Calculated properties

the decomposition of *CH₃OH to *CH₃ and *OH on C₆H₆-modified Mo(110) (C₆H₆ coverage 1.7 nm⁻²) (periodic surface cell of 1.75 square nanometres) was studied in harmonic transition-state theory on optB88-vdW//rev-vdW-DF2 (remark: the same calculation in rev-vdW-DF2 missed its lab check on clean surfaces' barriers; the program warned about an electronic state; any barrier to entering the layer is left out), where its common logarithm of the reaction probability per surface collision from the gas phase at 300 °C, layer blocking not included equals -3.1. Be on C's site in 4H-SiC in P63mc (4H polytype, charge +4, on the C site with 4 Si at 1.89 Å, atom: Be with 3 C at 1.83 Å and 6 Si at 2.31 to 2.39 Å, part of the defect) was studied in r²SCAN ΔSCF (remark: such values missed their lab check, which had only other elements; functionals differ on Be's initial-state shifts), where its Be 1s initial-state CLS vs. Be_Si (q = -2) equals 5.14 eV and its final-state screening term in ΔE_B(Be 1s) relative to Be_Si(q = -2) equals -0.20 eV. Within HSE, the Fe_Ga–Beᵢ complex in gallium mononitride (GaN) (charge +1, spin 2, about Cs symmetry, nucleus: Be with 3 N at 1.65 to 1.77 Å, 1 Fe at 2.24 Å and 4 Ga at 2.27 to 2.61 Å, part of the defect, 2.24 Å from the atom with the most spin) is found to have a principal ⁹Be hyperfine coupling smallest in magnitude of 1.14 MHz, a ⁹Be hyperfine eigenvalue with the intermediate magnitude of -1.21 MHz and a principal ⁹Be hyperfine coupling largest in magnitude of 1.32 MHz. Within HSE06 on r²SCAN geometries, an O atom (bonded to 1 Ga and 2 Zn; 2.47 Å from the defect) at interstitial H (charge -1; as H on metal; nearest metals In at 1.8 Å, Zn at 1.9 Å, Zn at 2.5 Å, Zn at 3.0 Å and Zn at 3.0 Å) in a-In–Ga–Zn–O with cation ratio In:Ga:Zn = 1:3:6 (remark: such values missed their lab check; a learned potential made the glass; usually not the lowest form at this charge) is found to have a ¹⁷O quadrupole coupling C_Q (eQV_zz/h) of 5.64 MHz.